Simulation summary

C4H2Cl2N2 (space group #14) was studied in r2SCAN+rVV10, where its me*[010] equals 4.4 m_0, its electron mass 14° off the [10−1] direction equals 5.3 m_0 and its electron mass 18° off the [101] direction equals 10 m_0.
Within r2SCAN+rVV10, C18H16CuNa2O16 (space group #2) is found to have a me* at 18° from a of 26 m_0 and an electron effective mass at 20° from the normal to the ab plane of 42 m_0.
Within r2SCAN, InCa3N3 (space group #63) is found to have an electron mass parallel to the a-axis of 0.19 m_0, a me*[010] of 0.29 m_0 and a conduction-band effective mass along c of 0.44 m_0.
ThRb2O3 (space group #12) was studied in r2SCAN, where its me* at 3° from a equals 0.48 m_0, its electron effective mass at 3° from the normal to the ab plane equals 0.51 m_0 and its me*[010] equals 0.52 m_0.
Within r2SCAN, NaCuScCl6 (space group C2) is found to have a me*[010] of 9.8 m_0.
Within r2SCAN+rVV10, ZrCe3Tl3Se8 (space group #166) is found to have a conduction-band effective mass parallel to the ab plane of 0.73 m_0 and a conduction-band effective mass along c of 6.0 m_0.
Within r2SCAN, PuSc3Li4S8 (space group #166) is found to have a conduction-band effective mass parallel to the ab plane of 0.66 m_0 and a conduction-band effective mass along c of 1.1 m_0.
CrPbLiCl6 (space group #163) was studied in r2SCAN+U, where its conduction-band effective mass parallel to the ab plane equals 3.2 m_0 and its conduction-band effective mass along c equals 2.0 m_0.
Within r2SCAN+rVV10, Sr5As3F (space group I4/mcm) is found to have a conduction-band effective mass parallel to the ab plane of 0.30 m_0 and a conduction-band effective mass along c of 0.23 m_0.
Within r2SCAN, Ac3PrCs4O8 (space group #166) is found to have a conduction-band effective mass parallel to the ab plane of 0.53 m_0 and a conduction-band effective mass along c of 0.70 m_0.
Within r2SCAN+rVV10, Na5InBr6 (space group C2/m) is found to have a me*[010] of 0.52 m_0, a me* at 3° from a of 0.53 m_0 and an electron effective mass at 3° from the normal to the ab plane of 3.8 m_0.
KSnVCl6 (space group P312) was studied in r2SCAN+U+rVV10, where its conduction-band effective mass parallel to the ab plane equals 4.3 m_0 and its conduction-band effective mass along c equals 5.1 m_0.
FeCaO3 (space group #2) was studied in r2SCAN+U, where its electron mass 8° off the [10−1] direction equals 1.7 m_0, its electron mass 14° off the [101] direction equals 4.9 m_0 and its effective electron mass at 14° to the b* axis equals 23 m_0.
Within r2SCAN+rVV10, InBa2AsTe5 (space group #36) is found to have an electron mass parallel to the a-axis of 0.17 m_0, a conduction-band effective mass along c of 1.6 m_0 and a me*[010] of 6.4 m_0.
ordered Mg0.5Zn0.5Se (space group #33) was studied in r2SCAN+rVV10, where its conduction-band effective mass along c equals 0.17 m_0, its me*[010] equals 0.19 m_0 and its electron mass parallel to the a-axis equals 0.19 m_0.
CoCu3K2F12 (space group #2) was studied in r2SCAN+U, where its conduction-band effective mass at 3° to the b direction equals 0.99 m_0, its electron effective mass at 24° from the normal to the ab plane equals 23 m_0 and its electron effective mass m* along a direction tilted 10° from the reciprocal axis a* equals 46 m_0.
ZrH2I2Br2 (space group C2/m) was studied in r2SCAN+rVV10, where its me*[010] equals 0.27 m_0 and its electron mass parallel to the a-axis equals 4.4 m_0.
C3H5NO2SZn (space group #19) was studied in r2SCAN+rVV10, where its electron mass parallel to the a-axis equals 1.3 m_0, its conduction-band effective mass along c equals 2.4 m_0 and its me*[010] equals 3.5 m_0.
C21H18Si (space group P-1) was studied in r2SCAN+rVV10, where its electron effective mass at 12° from the normal to the ab plane equals 2.6 m_0, its conduction-band effective mass at 12° to the b direction equals 2.9 m_0 and its me* at 24° from a equals 8.5 m_0.
PbYCuS3 (space group Pnma) was studied in r2SCAN, where its me*[010] equals 0.54 m_0, its conduction-band effective mass along c equals 0.65 m_0 and its electron mass parallel to the a-axis equals 3.6 m_0.
Within r2SCAN+rVV10, Rb3FrH4 (space group #139) is found to have a conduction-band effective mass parallel to the ab plane of 0.50 m_0 and a conduction-band effective mass along c of 0.49 m_0.
Fe2K4Cs2O5 (space group #12) was studied in r2SCAN+U, where its me*[010] equals 0.48 m_0, its electron mass 4° off the [101] direction equals 0.52 m_0 and its electron mass 5° off the [10−1] direction equals 0.74 m_0.
Within r2SCAN, CuCaN (space group #15) is found to have a me* at 7° from a of 0.18 m_0, a me*[010] of 0.43 m_0 and an electron effective mass at 7° from the normal to the ab plane of 1.8 m_0.
HoSbO4 (space group #14) was studied in r2SCAN, where its me*[010] equals 0.45 m_0, its electron effective mass at 5° from the normal to the ab plane equals 0.52 m_0 and its me* at 5° from a equals 0.59 m_0.